First-principles data

At the GGA-PBEsol level, Mg4PdAl [I422] shows a lowest optical phonon frequency at Γ (imaginary shown as negative) of 114.8 1/cm.
According to GGA-PBEsol, Zr2TiAg [P4/mmm, No. 123] has a lowest optical phonon frequency at Γ (imaginary shown as negative) of 103.2 1/cm.
According to HSE, NbCo2Cu [Fm-3m, No. 225] (+1.5% biaxial strain in the (001) plane) (remark: without LO-TO splitting) has a top zone-centre optical mode of 250 1/cm.
At the TM level, LiAlI4 [I-4] (-1% biaxial strain in the (100) plane) (remark: doubtful: the cell may not be fully relaxed) shows an elastic strain energy of 1.240 meV atom⁻¹ and a ⟨σ∥⟩ (tension positive) of -0.072 GPa.
At the GGA-PBEsol level, Mg3Zn2Te5 [I-4m2] (+2.25% uniaxial strain along [001]) shows an average ε∞ of 6.831 and a polarization-averaged long-wavelength refractive index of 2.614.
At the DFT-LDA level, Li2BaCaP2 [P-3m1] shows an elastic Debye temperature θD of 403.8 K.
At the HSEsol level, Cd3SnSe4 [I-42m] (+2% uniaxial strain along [100]) shows a theoretical minimum direct band gap of 2.057 eV, an elastic strain energy of 0.704 meV atom⁻¹ and a uniaxial stress (tension positive) of 0.389 GPa.
At the HSE level, Zn2Sn2SbP3 [C2, No. 5] shows an average electron effective mass of 0.09 m₀.